At the DFT-r2SCAN level, AlCd2AgTe4 (No. 82) shows a bulk modulus K of 44 GPa.
According to r²SCAN+U, Ta2FeMg2O8 (No. 15) has a bulk modulus K of 146 GPa.
At the DFT-r2SCAN level, InV5C2 (No. 71) shows a bulk modulus K of 213 GPa.
At the r²SCAN+rVV10 level, CuBa2GeSi2 (No. 69) shows a bulk modulus K of 58 GPa.
At the DFT-r2SCAN level, Ag7Pt (No. 225) shows a bulk modulus K of 121 GPa.
At the DFT-r2SCAN level, Hf3ScN2 (No. 164) shows a bulk modulus K of 158 GPa.
According to DFT-r2SCAN, Pb4Au3Cs (No. 123) has a bulk modulus K of 46 GPa.
According to DFT-r2SCAN, Ni4Sr3As4 (No. 71) has a bulk modulus K of 80 GPa.
According to DFT-r2SCAN, TiMo3Mn2B4 (Amm2) has a bulk modulus K of 249 GPa.
According to DFT-r2SCAN, Cr3Pt5 (Cmmm) has a bulk modulus K of 214 GPa.
At the DFT-r2SCAN level, FePrGe3 (No. 107) shows a bulk modulus K of 86 GPa.
At the DFT-r2SCAN level, Y10Ge3Bi3 (P-62m) shows a bulk modulus K of 68 GPa.
According to DFT-r2SCAN, ScIr2B2 (Fddd) has a bulk modulus K of 212 GPa.
At the r²SCAN+rVV10 level, AlZn2CuTe4 (No. 82) shows a bulk modulus K of 55 GPa.
At the DFT-r2SCAN level, ZnYPO (No. 166) shows a bulk modulus K of 108 GPa.
At the r²SCAN+rVV10 level, CuZr2Sb3 (No. 115) shows a bulk modulus K of 101 GPa.
At the DFT-r2SCAN level, Zr4N (P2/m) shows a bulk modulus K of 124 GPa.
At the DFT-r2SCAN level, Ta2MgN3 (No. 193) shows a bulk modulus K of 295 GPa.
At the r²SCAN+rVV10 level, SnZnAsP (No. 9) shows a bulk modulus K of 70 GPa.
At the DFT-r2SCAN level, ZnAl2O4 spinel (Fd-3m) shows a bulk modulus K of 213 GPa. Experiment gives it a bulk modulus of 201.7 GPa.
According to DFT-r2SCAN, Zr3SnO8 (P-43m) has a bulk modulus K of 224 GPa.
According to DFT-r2SCAN, Co9SmSi4 (No. 140) has a bulk modulus K of 199 GPa.
At the DFT-r2SCAN level, AlSr2Ge3 (No. 62) shows a bulk modulus K of 48 GPa.
According to DFT-r2SCAN, Al7Sr2Ge (No. 99) has a bulk modulus K of 58 GPa.
According to DFT-r2SCAN, NbZn2Ga (P4/mmm) has a bulk modulus K of 140 GPa.
According to DFT-r2SCAN, Zr4AsTe5 (No. 12) has a bulk modulus K of 53 GPa.
At the r²SCAN+rVV10 level, Al3Si (No. 221) shows a bulk modulus K of 89 GPa.
According to r²SCAN+rVV10, Ti4Li2O9 (No. 165) has a bulk modulus K of 146 GPa.
At the DFT-PBEsol level, Ga4Ti2Tb (No. 139) shows a bulk modulus K of 106 GPa.
According to DFT-r2SCAN, MgAg2GeS4 (No. 121) has a bulk modulus K of 61 GPa.
At the r²SCAN+rVV10 level, Hg6Sb5Br7 (No. 205) shows a bulk modulus K of 37 GPa.
At the DFT-PBEsol level, Ga7Au4Sc3 (No. 12) shows a bulk modulus K of 107 GPa.